DFT results

1. Hf₂N₂Se [P6₃/mmc, hexagonal], (112̄0) facet, d_slab = 3.6 Å: HSE06 E_vac − E_VBM 6.30 eV
2. BaAg₂SiSe₂Te₂ [Fmm2, orthorhombic], (1 1 0) facet, d_slab = 7.3 Å: PBEsol E_vac − E_VBM 5.03 eV
3. Sr₂FeTaO₆, thin film exposing the (010) face, around 11 Å in thickness: HSE06 (remark: not the ground state) E_vac − E_VBM 6.34 eV
4. InGaAl₂O₆ [C2/c, monoclinic], (0 0 1) facet, d_slab = 5.2 Å: r2SCAN E_vac − E_VBM 6.92 eV
5. Li₂CaBr₄ [C2/m, monoclinic], (0 1 0) facet, d_slab = 8.5 Å: HSE06 E_vac − E_VBM 7.53 eV
6. K₂PbSeTe [P2₁/m, monoclinic], (0 1 0) facet, d_slab = 9.0 Å: PBEsol E_vac − E_VBM 3.85 eV
7. Ge₃N₄, thin film exposing the (0001) face, around 8 Å in thickness: LDA E_vac − E_VBM 6.28 eV
8. MgSnSi2O6, neutral O vacancy (next to 1 Mg and 2 Si) in a sheet, 30-atom cell: LDA (remark: doubtful) E_vac − E_VBM 3.50 eV
9. monoclinic Cu₂SiS₃, (0 1 0) facet, d_slab = 5.5 Å: HSE06 E_vac − E_VBM 6.05 eV
10. CsAuF₆ [R3̄m, rhombohedral], (112̄0) facet, d_slab = 8.1 Å: PBEsol+D3 E_vac − E_VBM 8.57 eV
11. Mo5Se9Te [Cm], sheet, 2 layers: r2SCAN+D3(BJ) (remark: doubtful) E_vac − E_VBM 5.47 eV
12. RbK4F5 [C2/m], (100) surface, 11.0 Å film: PBEsol E_vac − E_VBM 5.29 eV
13. Cu2CdGeS3Se [Cm], (010) surface, 7.8 Å film: HSE03 E_vac − E_VBM 6.29 eV
14. Ca₂AuN [Cmcm, orthorhombic], (1 1 0) facet, d_slab = 6.8 Å: r2SCAN E_vac − E_VBM 2.53 eV
15. HfSnS₃Se [Imm2, orthorhombic], (1 1 0) facet, d_slab = 15.6 Å: LDA E_vac − E_VBM 6.03 eV
16. BaHfS3 [R-3c], (10-10) surface, 8.1 Å film: vdW-DF-C09 E_vac − E_VBM 5.85 eV